Relaxed structures from a DFT study of these cases:
- an N dangling bond (backed by three Ga) with added OH near the interface of Al2O3 on GaN(0001)
- an N dangling bond (backed by three Ga) near the interface of Al2O3 on GaN(0001)

They can include metastable forms and reference structures, such as a clean host or a free molecule. Learned potentials proposed many of the starting structures, and made any amorphous part.

A periodic cell (Al52Ga75H4N75O80, charge +2), relaxed in r2SCAN:
286
Lattice="11.4785 0 0 -0.4415 11.47 0 -0.3313 -0.3754 23.6772" pbc="T T T"
N 7.868 5.505 0.05
N 0.79 10.091 0.026
N 8.737 2.468 0.11
N 2.521 4.017 0.092
N 10.961 4.8 0.134
N 6.536 0.185 0.233
N 0.335 1.697 0.19
N 4.748 6.269 0.171
N 6.956 8.565 0.157
N 3.904 9.369 0.187
N 1.706 7.053 0.347
N 10.041 7.84 0.281
N 9.15 10.899 0.282
Ga 5.155 1.497 0.667
Ga 2.16 2.199 0.697
Ga 7.349 3.748 0.666
Ga 2.542 10.635 0.737
Ga 8.296 0.746 0.845
Ga 10.468 3.017 0.763
Ga 4.309 4.475 0.755
Ga 9.577 6.012 0.803
Ga 6.562 6.757 0.767
Ga 0.315 8.387 0.834
Ga 5.67 9.846 0.825
Ga 10.96 11.349 0.789
Ga 1.215 5.209 0.86
Ga 3.537 7.592 0.863
Ga 8.677 9.098 0.879
N 5.185 1.445 2.667
N 2.113 2.204 2.675
N 10.504 2.975 2.722
N 7.398 3.732 2.677
N 4.306 4.494 2.722
N 6.532 6.79 2.734
N 2.542 10.623 2.708
N 10.957 11.376 2.736
N 8.29 0.695 2.776
N 1.227 5.255 2.789
N 9.618 6.019 2.758
N 3.448 7.568 2.788
N 0.359 8.331 2.768
N 8.727 9.094 2.805
N 5.649 9.86 2.765
Ga 3.434 0.937 3.341
Ga 5.645 3.215 3.331
Ga 6.511 0.191 3.367
Ga 0.356 1.7 3.358
Ga 8.729 2.487 3.369
Ga 2.556 3.966 3.378
Ga 10.936 4.745 3.405
Ga 7.845 5.499 3.359
Ga 4.776 6.264 3.371
Ga 1.677 7.041 3.41
Ga 10.059 7.802 3.393
Ga 6.96 8.57 3.403
Ga 3.874 9.368 3.386
Ga 0.801 10.116 3.403
Ga 9.183 10.888 3.394
N 6.521 0.184 5.317
N 3.424 0.936 5.303
N 0.349 1.693 5.318
N 8.743 2.471 5.326
N 5.646 3.225 5.294
N 2.543 3.98 5.332
N 7.851 5.518 5.312
N 4.763 6.289 5.319
N 10.065 7.809 5.341
N 6.969 8.59 5.346
N 3.868 9.36 5.333
N 0.786 10.106 5.346
N 9.188 10.883 5.344
N 10.941 4.747 5.354
N 1.665 7.043 5.352
Ga 5.185 1.45 5.949
Ga 4.316 4.498 5.936
Ga 11.39 -0.08 5.996
Ga 8.289 0.685 5.963
Ga 2.103 2.199 5.983
Ga 10.508 2.962 5.989
Ga 7.408 3.74 5.954
Ga 1.224 5.259 5.999
Ga 9.61 6.027 5.975
Ga 6.534 6.799 5.956
Ga 3.433 7.57 5.96
Ga 0.344 8.325 5.997
Ga 8.746 9.097 5.977
Ga 5.637 9.875 5.963
Ga 2.544 10.633 5.982
N -0.068 -0.099 7.948
N 8.299 0.665 7.912
N 5.179 1.447 7.892
N 2.1 2.196 7.939
N 10.525 2.946 7.945
N 7.421 3.735 7.9
N 4.318 4.507 7.873
N 9.612 6.019 7.92
N 6.546 6.811 7.894
N 3.43 7.57 7.903
N 0.351 8.309 7.944
N 8.77 9.087 7.922
N 5.636 9.879 7.906
N 2.536 10.626 7.926
N 1.221 5.256 7.963
Ga 8.745 2.446 8.55
Ga 5.644 3.228 8.509
Ga 4.776 6.295 8.497
Ga 6.985 8.61 8.523
Ga 3.869 9.357 8.548
Ga 6.518 0.198 8.56
Ga 3.43 0.926 8.593
Ga 0.356 1.663 8.645
Ga 2.578 3.972 8.555
Ga 10.91 4.743 8.592
Ga 7.85 5.523 8.567
Ga 1.682 7.05 8.588
Ga 10.072 7.783 8.598
Ga 0.795 10.078 8.624
Ga 9.201 10.875 8.584
N 5.638 3.253 10.426
N 4.785 6.318 10.411
N 6.992 8.665 10.446
N 6.495 0.247 10.498
N 3.405 0.924 10.538
N 8.747 2.445 10.481
N 2.606 3.973 10.507
N 7.819 5.533 10.519
N 10.074 7.75 10.541
N 3.857 9.371 10.478
N 9.226 10.881 10.522
N 0.353 1.632 10.629
N 10.879 4.742 10.556
N 1.7 7.028 10.559
N 0.807 10.015 10.577
Ga 1.226 5.215 11.016
Ga 7.396 3.721 11.056
Ga 4.379 4.556 11.081
Ga 6.511 6.868 11.083
Ga 3.489 7.586 11.1
Ga 8.773 9.11 11.105
Ga 5.633 9.923 11.073
Ga 8.281 0.669 11.185
Ga 5.151 1.522 11.175
Ga 2.129 2.213 11.222
Ga 10.479 2.928 11.158
Ga 2.54 10.612 11.215
Ga 9.537 6.021 11.293
Ga 0.341 8.238 11.27
Ga -0.508 11.272 11.311
H 8.325 0.575 12.715
O 1.11 5.035 12.839
O 6.585 7.392 12.834
O 4.799 1.943 12.935
O 7.324 3.366 12.867
O 4.784 4.787 12.908
O 3.879 7.504 12.89
O 9.075 8.959 12.92
O 5.328 10.002 12.877
O 1.839 2.462 13.049
O 10.398 3.011 13.079
O 9.037 6.133 13.132
O -0.248 10.705 13.087
O 2.554 10.838 13.081
O 0.23 7.855 13.159
Al 5.608 3.314 13.745
Al 8.139 7.673 13.676
Al 0.509 3.601 13.804
Al 5.292 8.388 13.816
Al 8.729 2.909 13.891
Al 4.028 6.064 13.928
Al 0.845 6.384 13.943
Al 4.157 10.906 13.943
Al 10.567 9.199 14.081
Al 1.133 11.147 14.302
Al 2.84 2.409 14.538
O 8.656 1.33 14.734
O -0.279 5.239 14.83
O 2.427 6.207 14.77
Al 9.349 5.742 14.919
O 6.961 8.633 14.85
O 5.541 0.476 15.003
O 4.122 3.613 14.979
O 4.236 9.427 14.967
O 5.083 6.866 15.06
O 9.659 7.634 15.092
O 3.051 0.74 15.2
O 0.412 0.793 15.156
O 6.662 2.983 15.214
O 8.988 4.022 15.183
O 0.713 9.633 15.224
O 9.437 10.244 15.209
Al 10.14 0.498 15.364
O 1.361 3.149 15.365
Al 7.029 1.179 15.587
O 7.533 5.954 15.626
Al 7.952 9.652 15.944
Al 6.504 7.325 16.125
Al 7.468 4.23 16.277
Al 4.507 0.845 16.492
Al 2.416 6.495 16.52
Al 0.615 1.966 16.627
Al -0.164 5.059 16.64
O 7.26 11.111 16.562
Al 4.352 3.972 16.711
Al 4.063 9.167 16.657
O 10.322 1.41 16.849
O 9.724 5.837 16.942
O 0.749 6.478 16.941
O 2.578 8.224 16.858
Al 0.977 9.128 16.886
Al 9.624 7.624 17.015
O 7.969 8.277 17.075
O 6.146 1.454 17.198
O 3.81 2.375 17.25
O 5.93 4.538 17.345
O 5.327 8.075 17.342
O 3.241 5.219 17.41
O 10.772 8.92 17.428
O -0.045 3.53 17.491
O 3.969 10.763 17.455
O 8.504 3.824 17.763
Al 9.576 2.47 18.017
Al 7.148 0.395 18.081
O 1.518 1.386 18.097
O 1.555 9.868 18.477
Al 9.059 5.366 18.674
O 8.491 1.213 18.769
Al 3.275 2.321 18.93
O 9.697 7.249 18.978
Al 5.071 7.693 19.052
Al 10.256 9.305 19.11
Al 1.523 -0.011 19.203
Al 5.899 4.647 19.168
O 2.12 3.676 19.311
Al 4.087 10.673 19.348
O 5.897 10.823 19.251
O -0.634 11.019 19.326
Al 0.306 3.48 19.377
O 10.717 4.972 19.395
Al 2.949 5.308 19.357
O 4.67 6.025 19.4
O 3.744 8.828 19.44
O 8.672 10.135 19.364
O 10.573 2.2 19.505
O 1.688 6.644 19.5
O 3.387 0.618 19.604
O 4.809 3.276 19.642
Al 1.942 8.453 19.625
Al 9.86 0.514 19.678
O 7.541 5.218 19.693
Al -0.209 6.668 19.797
O 6.482 8.122 19.944
Al 7.098 9.714 19.868
O 0.113 8.51 20.09
O 1.576 -0.266 21.142
O 3.151 5.046 21.231
O 0.535 3.65 21.304
O 3.978 10.643 21.331
O 9.317 0.645 21.417
O 6.71 2.083 21.36
Al 5.22 2.958 21.511
O 5.825 4.772 21.54
O 10.641 6.306 21.49
O 2.036 8.671 21.478
O 3.398 2.296 21.567
O 8.96 3.859 21.587
Al 7.609 5.141 21.62
O 7.218 9.779 21.645
Al 3.163 0.477 21.663
O 7.974 6.935 21.738
O 10.006 9.277 21.742
Al 0.438 9.625 21.737
O 4.814 7.644 21.754
Al 8.335 2.143 21.885
Al 2.23 3.666 21.866
Al 10.606 4.536 21.917
Al 6.607 8.087 21.877
Al 4.49 5.888 21.972
Al 3.681 9.027 21.998
Al 9.583 7.542 22.123
Al 8.745 10.495 22.133
H 1.684 7.279 22.155
O 1.49 6.415 22.62
H -0.018 1.303 22.845
H 6.239 -0.216 22.888
N 3.089 0.516 23.656
N 5.255 2.876 23.661

A periodic cell (Al52Ga75H4N75O80), relaxed in HSE06:
286
Lattice="11.4785 0 0 -0.4415 11.47 0 -0.3313 -0.3754 23.6772" pbc="T T T"
N 0.789 10.09 0.026
N 8.743 2.463 0.12
N 2.525 4.015 0.096
N 10.969 4.796 0.143
N 7.871 5.504 0.051
N 6.537 0.181 0.241
N 0.338 1.694 0.201
N 4.751 6.271 0.182
N 6.953 8.565 0.158
N 3.9 9.364 0.192
N 10.039 7.838 0.28
N 9.153 10.895 0.282
N 1.711 7.055 0.361
Ga 5.159 1.494 0.677
Ga 2.162 2.199 0.709
Ga 7.355 3.746 0.676
Ga 2.541 10.63 0.744
Ga 10.475 3.015 0.779
Ga 4.312 4.476 0.766
Ga 9.582 6.01 0.809
Ga 6.563 6.754 0.775
Ga 0.326 8.365 0.831
Ga 5.666 9.839 0.836
Ga 10.963 11.343 0.799
Ga 8.3 0.739 0.856
Ga 1.224 5.22 0.867
Ga 3.52 7.581 0.88
Ga 8.679 9.091 0.883
N 5.186 1.447 2.67
N 2.115 2.205 2.681
N 10.504 2.976 2.73
N 7.398 3.733 2.68
N 4.308 4.496 2.729
N 6.535 6.791 2.738
N 2.542 10.624 2.71
N 10.956 11.376 2.741
N 8.291 0.696 2.782
N 1.229 5.256 2.794
N 9.618 6.019 2.76
N 3.453 7.571 2.804
N 0.359 8.331 2.769
N 8.726 9.094 2.807
N 5.65 9.861 2.771
Ga 3.434 0.939 3.347
Ga 5.644 3.219 3.339
Ga 6.51 0.192 3.372
Ga 0.356 1.7 3.364
Ga 8.728 2.488 3.375
Ga 2.557 3.972 3.385
Ga 10.937 4.749 3.409
Ga 7.845 5.503 3.364
Ga 4.775 6.272 3.381
Ga 1.678 7.047 3.412
Ga 10.061 7.806 3.395
Ga 6.959 8.572 3.409
Ga 3.874 9.37 3.392
Ga 0.798 10.114 3.405
Ga 9.181 10.887 3.4
N 6.52 0.184 5.321
N 3.426 0.937 5.307
N 0.35 1.693 5.322
N 8.742 2.471 5.331
N 5.646 3.225 5.3
N 2.545 3.981 5.338
N 7.852 5.518 5.317
N 4.764 6.289 5.329
N 10.065 7.809 5.344
N 3.869 9.362 5.338
N 0.786 10.106 5.348
N 9.187 10.882 5.347
N 10.942 4.748 5.357
N 1.666 7.044 5.356
N 6.969 8.589 5.351
Ga 4.32 4.498 5.939
Ga 11.393 -0.084 5.995
Ga 8.291 0.683 5.964
Ga 5.188 1.448 5.952
Ga 2.106 2.199 5.983
Ga 10.51 2.961 5.986
Ga 7.409 3.739 5.956
Ga 1.227 5.26 5.997
Ga 9.612 6.026 5.973
Ga 6.536 6.797 5.959
Ga 3.436 7.569 5.96
Ga 0.346 8.323 5.994
Ga 8.748 9.093 5.977
Ga 5.639 9.873 5.965
Ga 2.545 10.632 5.982
N -0.073 -0.095 7.95
N 8.295 0.67 7.915
N 5.176 1.451 7.898
N 2.097 2.199 7.941
N 10.521 2.951 7.945
N 7.415 3.741 7.904
N 4.315 4.511 7.879
N 9.609 6.022 7.921
N 6.543 6.814 7.9
N 3.428 7.574 7.908
N 0.348 8.313 7.945
N 8.766 9.091 7.925
N 5.634 9.882 7.91
N 2.534 10.63 7.928
N 1.218 5.26 7.966
Ga 8.738 2.453 8.541
Ga 5.636 3.234 8.507
Ga 2.572 3.978 8.547
Ga 4.771 6.3 8.493
Ga 6.98 8.617 8.518
Ga 3.865 9.364 8.541
Ga 6.513 0.203 8.556
Ga 3.424 0.932 8.586
Ga 0.35 1.668 8.633
Ga 10.906 4.748 8.582
Ga 7.845 5.528 8.561
Ga 1.678 7.056 8.579
Ga 10.067 7.789 8.587
Ga 0.791 10.084 8.614
Ga 9.195 10.88 8.577
N 5.631 3.257 10.431
N 4.783 6.32 10.415
N 6.989 8.668 10.447
N 6.489 0.249 10.501
N 3.4 0.928 10.539
N 8.741 2.458 10.475
N 2.6 3.977 10.507
N 7.815 5.535 10.52
N 10.071 7.755 10.539
N 3.853 9.377 10.48
N 9.218 10.886 10.522
N 0.346 1.636 10.628
N 10.876 4.745 10.555
N 1.698 7.029 10.561
N 0.804 10.019 10.576
Ga 7.392 3.721 11.049
Ga 1.223 5.217 11.005
Ga 10.475 2.93 11.143
Ga 4.376 4.557 11.073
Ga 6.512 6.872 11.068
Ga 3.491 7.588 11.083
Ga 8.774 9.11 11.088
Ga 5.632 9.924 11.061
Ga 8.283 0.674 11.166
Ga 5.15 1.522 11.164
Ga 2.124 2.215 11.205
Ga 2.54 10.615 11.204
Ga 9.535 6.023 11.272
Ga 0.34 8.238 11.252
Ga -0.51 11.269 11.291
H 8.324 0.635 12.705
O 1.094 5.03 12.836
O 6.584 7.391 12.83
O 4.803 1.933 12.935
O 7.313 3.375 12.869
O 4.756 4.775 12.922
O 3.882 7.509 12.884
O 9.074 8.96 12.915
O 5.327 9.997 12.875
O 1.839 2.462 13.043
O 10.392 3.008 13.077
O 9.035 6.139 13.132
O -0.246 10.699 13.083
O 2.554 10.841 13.088
O 0.227 7.853 13.16
Al 5.598 3.304 13.741
Al 8.141 7.674 13.659
Al 0.507 3.589 13.788
Al 5.294 8.385 13.802
Al 8.718 2.906 13.88
Al 4.026 6.076 13.916
Al 0.833 6.377 13.936
Al 4.161 10.894 13.936
Al 10.567 9.201 14.061
Al 1.125 11.14 14.295
Al 2.832 2.401 14.533
O 8.648 1.333 14.741
O -0.289 5.241 14.83
O 2.423 6.206 14.76
O 6.965 8.626 14.844
Al 9.338 5.744 14.912
O 5.526 0.469 15.008
O 4.12 3.579 14.999
O 4.243 9.421 14.967
O 0.404 0.79 15.143
O 5.082 6.868 15.054
O 9.647 7.631 15.097
O 3.035 0.747 15.218
O 6.655 2.977 15.216
O 8.973 4.025 15.172
O 0.708 9.636 15.23
O 9.44 10.244 15.202
Al 10.135 0.498 15.352
O 1.348 3.143 15.356
Al 7.018 1.173 15.581
O 7.523 5.947 15.647
Al 7.962 9.641 15.93
Al 6.501 7.327 16.114
Al 7.466 4.223 16.28
Al 4.495 0.839 16.495
Al 2.414 6.483 16.511
O 7.259 11.097 16.545
Al 0.614 1.953 16.618
Al -0.173 5.05 16.635
Al 4.354 3.951 16.724
Al 4.06 9.157 16.654
O 10.321 1.407 16.835
O 2.571 8.215 16.845
O 9.72 5.83 16.941
O 0.752 6.458 16.937
Al 0.972 9.12 16.885
Al 9.617 7.614 17.014
O 7.968 8.277 17.07
O 6.147 1.433 17.194
O 3.819 2.361 17.29
O 5.325 8.067 17.339
O 5.932 4.512 17.361
O 3.246 5.213 17.402
O 10.769 8.907 17.432
O -0.05 3.52 17.485
O 3.967 10.751 17.454
O 8.513 3.816 17.76
Al 9.587 2.462 18.009
Al 7.156 0.373 18.066
O 1.487 1.362 18.084
O 1.546 9.858 18.474
O 8.501 1.195 18.749
Al 9.066 5.354 18.678
Al 3.328 2.333 18.985
O 9.696 7.233 18.974
Al 5.068 7.69 19.052
Al 10.258 9.295 19.117
Al 1.519 -0.015 19.198
Al 5.907 4.647 19.187
O 5.899 10.814 19.244
O 2.129 3.667 19.301
Al 4.083 10.662 19.347
O -0.639 11.008 19.336
Al 0.314 3.47 19.372
O 10.73 4.967 19.38
Al 2.954 5.303 19.357
O 4.673 6.021 19.382
O 3.738 8.822 19.422
O 8.67 10.123 19.361
O 10.571 2.195 19.501
O 1.693 6.641 19.496
O 3.385 0.61 19.595
Al 1.937 8.45 19.629
Al 9.857 0.508 19.679
O 4.832 3.273 19.664
O 7.552 5.205 19.7
Al -0.21 6.659 19.798
O 6.473 8.124 19.947
Al 7.098 9.709 19.875
O 0.11 8.495 20.084
O 1.575 -0.264 21.137
O 3.172 5.024 21.216
O 0.543 3.655 21.296
O 3.97 10.633 21.323
O 9.309 0.639 21.412
O 6.726 2.11 21.368
O 3.396 2.289 21.549
O 5.827 4.789 21.541
O 10.64 6.298 21.487
O 2.032 8.686 21.465
Al 5.233 2.97 21.553
O 8.974 3.86 21.598
Al 7.614 5.139 21.648
O 7.223 9.772 21.645
Al 3.159 0.47 21.675
O 7.975 6.937 21.735
O 4.806 7.643 21.749
O 10.009 9.272 21.734
Al 0.442 9.629 21.75
Al 8.343 2.147 21.908
Al 2.235 3.67 21.88
Al 10.618 4.535 21.938
Al 6.604 8.082 21.892
Al 4.478 5.89 21.996
Al 3.67 9.023 22.014
Al 9.586 7.535 22.13
Al 8.749 10.489 22.14
H 1.666 7.259 22.166
O 1.555 6.403 22.635
H 6.244 -0.225 22.9
H -0.015 1.302 22.859
N 3.091 0.515 23.657
N 5.256 2.877 23.663

A periodic cell (Al52Ga75H4N75O80, charge +1, net moment 1 μB), relaxed in HSE06:
286
Lattice="11.4785 0 0 -0.4415 11.47 0 -0.3313 -0.3754 23.6772" pbc="T T T"
N 0.788 10.089 0.029
N 8.74 2.464 0.119
N 2.522 4.015 0.095
N 10.965 4.796 0.141
N 7.868 5.504 0.054
N 6.535 0.181 0.241
N 0.336 1.694 0.2
N 4.749 6.269 0.181
N 6.952 8.564 0.16
N 3.9 9.364 0.191
N 10.038 7.838 0.282
N 9.151 10.896 0.282
N 1.709 7.055 0.358
Ga 5.156 1.494 0.671
Ga 2.161 2.199 0.702
Ga 7.351 3.745 0.669
Ga 2.54 10.631 0.738
Ga 8.298 0.74 0.85
Ga 10.472 3.016 0.771
Ga 4.31 4.475 0.759
Ga 9.579 6.01 0.804
Ga 6.561 6.754 0.769
Ga 0.323 8.369 0.83
Ga 5.665 9.84 0.83
Ga 10.961 11.344 0.793
Ga 1.221 5.218 0.862
Ga 3.522 7.583 0.872
Ga 8.678 9.093 0.878
N 5.185 1.445 2.67
N 2.114 2.204 2.68
N 10.503 2.975 2.728
N 7.398 3.732 2.681
N 4.306 4.495 2.728
N 6.533 6.79 2.737
N 2.541 10.623 2.71
N 10.956 11.375 2.74
N 8.29 0.695 2.781
N 1.228 5.255 2.793
N 9.618 6.019 2.76
N 3.451 7.57 2.8
N 0.358 8.33 2.769
N 8.726 9.094 2.806
N 5.649 9.86 2.769
Ga 3.434 0.937 3.342
Ga 5.644 3.217 3.333
Ga 6.51 0.191 3.367
Ga 0.356 1.699 3.359
Ga 8.728 2.487 3.37
Ga 2.556 3.969 3.38
Ga 10.937 4.747 3.404
Ga 7.845 5.501 3.359
Ga 4.775 6.269 3.375
Ga 1.677 7.044 3.409
Ga 10.06 7.804 3.391
Ga 6.959 8.571 3.404
Ga 3.874 9.368 3.388
Ga 0.798 10.114 3.401
Ga 9.182 10.886 3.395
N 6.52 0.184 5.319
N 3.424 0.936 5.305
N 0.349 1.693 5.32
N 8.742 2.471 5.329
N 5.645 3.225 5.297
N 2.543 3.981 5.336
N 7.851 5.518 5.314
N 4.763 6.289 5.326
N 10.064 7.809 5.342
N 6.968 8.589 5.348
N 3.868 9.361 5.336
N 0.785 10.106 5.347
N 9.187 10.882 5.345
N 10.941 4.748 5.355
N 1.665 7.043 5.354
Ga 4.316 4.498 5.937
Ga 11.391 -0.082 5.995
Ga 8.289 0.684 5.963
Ga 5.185 1.449 5.95
Ga 2.103 2.199 5.983
Ga 10.508 2.962 5.987
Ga 7.407 3.74 5.954
Ga 1.224 5.26 5.997
Ga 9.61 6.027 5.973
Ga 6.534 6.798 5.957
Ga 3.433 7.57 5.96
Ga 0.344 8.324 5.994
Ga 8.746 9.095 5.976
Ga 5.637 9.874 5.963
Ga 2.543 10.633 5.981
N -0.071 -0.096 7.948
N 8.296 0.668 7.913
N 5.177 1.449 7.894
N 2.098 2.198 7.939
N 10.523 2.949 7.944
N 7.417 3.739 7.9
N 4.315 4.509 7.876
N 9.61 6.02 7.92
N 6.544 6.813 7.897
N 3.428 7.572 7.905
N 0.349 8.311 7.943
N 8.768 9.089 7.923
N 5.635 9.881 7.906
N 2.534 10.628 7.926
N 1.219 5.258 7.964
Ga 8.742 2.45 8.544
Ga 5.64 3.231 8.508
Ga 4.774 6.296 8.497
Ga 6.982 8.614 8.521
Ga 3.868 9.361 8.545
Ga 6.517 0.2 8.558
Ga 3.427 0.929 8.591
Ga 0.353 1.666 8.64
Ga 2.575 3.975 8.553
Ga 10.908 4.745 8.588
Ga 7.848 5.525 8.565
Ga 1.68 7.053 8.584
Ga 10.07 7.785 8.593
Ga 0.793 10.08 8.62
Ga 9.199 10.877 8.581
N 5.634 3.256 10.427
N 4.785 6.318 10.413
N 6.99 8.668 10.446
N 6.491 0.248 10.498
N 3.401 0.927 10.537
N 8.744 2.455 10.474
N 2.602 3.976 10.507
N 7.817 5.534 10.519
N 10.073 7.752 10.539
N 3.855 9.374 10.477
N 9.222 10.884 10.521
N 0.348 1.635 10.628
N 10.877 4.744 10.555
N 1.7 7.028 10.559
N 0.806 10.016 10.576
Ga 1.224 5.216 11.013
Ga 7.393 3.721 11.053
Ga 4.378 4.556 11.08
Ga 6.513 6.872 11.077
Ga 3.491 7.587 11.09
Ga 8.774 9.11 11.097
Ga 5.631 9.924 11.068
Ga 8.283 0.674 11.172
Ga 5.151 1.523 11.167
Ga 2.126 2.215 11.215
Ga 10.476 2.93 11.152
Ga 2.54 10.614 11.211
Ga 9.535 6.023 11.283
Ga 0.34 8.237 11.262
Ga -0.509 11.269 11.301
H 8.325 0.621 12.709
O 1.096 5.032 12.838
O 6.589 7.396 12.831
O 4.804 1.936 12.93
O 7.316 3.37 12.867
O 4.764 4.778 12.919
O 3.886 7.507 12.884
O 9.078 8.959 12.917
O 5.324 10 12.876
O 1.839 2.465 13.046
O 10.393 3.01 13.078
O 9.037 6.138 13.132
O -0.244 10.7 13.084
O 2.554 10.838 13.085
O 0.23 7.851 13.159
Al 5.6 3.303 13.745
Al 8.144 7.675 13.67
Al 0.506 3.594 13.797
Al 5.296 8.388 13.809
Al 8.718 2.906 13.888
Al 4.03 6.075 13.92
Al 0.838 6.378 13.943
Al 4.157 10.899 13.943
Al 10.569 9.201 14.072
Al 1.128 11.139 14.302
Al 2.832 2.4 14.539
O 8.655 1.331 14.739
O -0.285 5.236 14.831
O 2.429 6.205 14.761
O 6.967 8.63 14.846
Al 9.341 5.744 14.917
O 5.533 0.472 15.005
O 4.123 3.582 14.993
O 4.243 9.424 14.969
O 5.086 6.872 15.053
O 9.649 7.632 15.095
O 3.044 0.739 15.207
O 0.41 0.787 15.154
O 6.664 2.977 15.212
O 8.977 4.026 15.175
O 0.707 9.629 15.228
O 9.441 10.245 15.204
Al 10.139 0.498 15.36
O 1.351 3.141 15.36
Al 7.025 1.172 15.583
O 7.527 5.95 15.642
Al 7.962 9.645 15.934
Al 6.504 7.329 16.118
Al 7.467 4.226 16.279
Al 4.504 0.839 16.494
Al 2.418 6.486 16.513
O 7.263 11.101 16.549
Al 0.615 1.958 16.627
Al -0.169 5.055 16.638
Al 4.353 3.953 16.721
Al 4.062 9.159 16.656
O 10.325 1.411 16.842
O 2.575 8.216 16.848
O 9.722 5.832 16.94
O 0.751 6.471 16.925
Al 0.972 9.112 16.885
Al 9.617 7.616 17.018
O 7.968 8.278 17.07
O 6.15 1.437 17.193
O 3.816 2.36 17.274
O 5.326 8.068 17.341
O 5.931 4.516 17.354
O 3.243 5.212 17.403
O 10.768 8.909 17.431
O -0.044 3.526 17.488
O 3.969 10.754 17.455
O 8.511 3.819 17.76
Al 9.582 2.464 18.013
Al 7.155 0.377 18.07
O 1.503 1.376 18.098
O 1.546 9.858 18.474
Al 9.064 5.356 18.678
O 8.499 1.198 18.754
Al 3.297 2.323 18.96
O 9.695 7.234 18.974
Al 5.068 7.691 19.053
Al 10.26 9.301 19.114
Al 1.522 -0.017 19.201
Al 5.901 4.645 19.179
O 5.9 10.816 19.246
O 2.124 3.671 19.307
Al 4.085 10.664 19.348
O -0.637 11.014 19.331
Al 0.31 3.474 19.375
O 10.724 4.968 19.386
Al 2.952 5.303 19.358
O 4.671 6.022 19.386
O 3.739 8.824 19.429
O 8.673 10.126 19.371
O 10.57 2.198 19.503
O 1.689 6.641 19.493
O 3.384 0.609 19.6
Al 1.937 8.45 19.628
Al 9.857 0.511 19.68
O 4.818 3.274 19.654
O 7.546 5.205 19.698
Al -0.212 6.661 19.799
O 6.473 8.125 19.949
Al 7.098 9.711 19.875
O 0.108 8.499 20.087
O 1.575 -0.268 21.139
O 3.165 5.03 21.22
O 0.539 3.653 21.301
O 3.972 10.635 21.327
O 9.309 0.641 21.415
O 6.719 2.107 21.368
Al 5.224 2.967 21.533
O 5.824 4.784 21.542
O 10.638 6.3 21.489
O 2.031 8.679 21.469
O 3.396 2.29 21.558
O 8.968 3.86 21.598
Al 7.61 5.138 21.636
O 7.221 9.772 21.648
Al 3.16 0.471 21.669
O 7.972 6.935 21.738
O 10.009 9.273 21.741
Al 0.441 9.626 21.745
O 4.808 7.642 21.753
Al 8.338 2.146 21.901
Al 2.233 3.669 21.873
Al 10.613 4.536 21.93
Al 6.603 8.083 21.887
Al 4.48 5.888 21.989
Al 3.671 9.023 22.006
Al 9.583 7.536 22.128
Al 8.748 10.49 22.136
H 1.67 7.263 22.167
O 1.538 6.407 22.636
H 6.241 -0.225 22.899
H -0.018 1.302 22.858
N 3.089 0.515 23.658
N 5.254 2.876 23.667
